Calculated properties

AgNi$_2$VS$_4$ [No. 111]
functional: r2SCAN
rms displacement at 298 K (S, c): 0.128 Å
rms displacement at 298 K (S, perpendicular to c): 0.123 Å